Simulation summary

CH₃B₃O₃ (space group I2₁2₁2₁) was studied in PBE, where its density equals 0.79 g/cm³, its energy above competing phases equals 75 meV/atom and its cohesive energy equals 5.50 eV/atom.
Within spin-polarised G0W0@r²SCAN (with PBEsol+U's spin-orbit coupling added), cubic CsFeO₂ (start: r²SCAN) is found to have a band gap by G0W0 from r2SCAN with spin-orbit coupling of 4.30 eV and a splitting of the conduction edge between the spins by G0W0 from r2SCAN with spin-orbit coupling of 0.00 eV.
Within r2SCAN, delafossite CuGaO₂ is found to have a formation energy of -1.51 eV/atom.
Zn2Mo3O8 (space group R-3m) was studied in r²SCAN+U, where its net magnetic moment equals 0.00 μB/atom.